Calculated properties

[GGA-PBE] orthorhombic ZrFeOF₅ (Pmc2₁, no. 26): largest atomic magnetic moment = 3.21 μB, Js = 0.00 T, E(lowest non-FM order) − E(FM) = -577 meV per magnetic atom
[r²SCAN] tetragonal ZnMnNaAs₂ (I4̄m2, no. 119): largest atomic magnetic moment = 3.86 μB, Js = 0.44 T, absolute value of the spin polarization at EF = 100 %, E(lowest non-FM order) − E(FM) = 32 meV per magnetic atom
[r²SCAN+rVV10] FeVF8 (C2/m): largest atomic magnetic moment = 3.98 μB, Js = 0.00 T, E(lowest non-FM order) − E(FM) = -129 meV per magnetic atom
[GGA-PBE] tetragonal Ir₅CoMgU (P4/mmm, no. 123): largest atomic magnetic moment = 1.50 μB, Js = 0.16 T, absolute value of the spin polarization at EF = 43 %, E(lowest non-FM order) − E(FM) = 5 meV per magnetic atom
[GGA-PBE] monoclinic TiNiNaCl₇ (C2/m, no. 12): largest atomic magnetic moment = 1.44 μB, Js = 0.04 T, E(lowest non-FM order) − E(FM) = 5 meV per magnetic atom
[r²SCAN] tetragonal Fe₂KGeAs (I4mm, no. 107): largest atomic magnetic moment = 2.84 μB, Js = 0.00 T, absolute value of the spin polarization at EF = 0.0 %, E(lowest non-FM order) − E(FM) = -186.2 meV per magnetic atom
[r²SCAN+U] cubic CrCoRbF₆ (F4̄3m, no. 216): largest atomic magnetic moment = 2.66 μB, Js = 0.55 T, E(lowest non-FM order) − E(FM) = 9 meV per magnetic atom
[r²SCAN] cubic Sn₆CuPa₂ (Fm3̄m, no. 225): largest atomic magnetic moment = 1.17 μB, Js = 0.00 T, absolute value of the spin polarization at EF = 0.0 %, E(lowest non-FM order) − E(FM) = -45 meV per magnetic atom